## gaseous Al2(C11H23NO3)2(Me)2 in the saturated vapor over solid Al2(C11H23NO3)2(Me)2 (C11H23NO3 has SMILES COCCN(CC(C)(C)[O-])CC(C)(C)[O-]), molecular crystal, space group P-1, 1 formula unit per primitive cell
PBE0-D4//rev-vdW-DF2 results
remark: the same calculation in rev-vdW-DF2 missed its lab check on differences between like compounds; melting and decomposition are ignored; this method overstates metal-organics' vapor pressures, on average over tenfold
mole fraction (at the temperature where the vapor pressure is 1 Torr): 1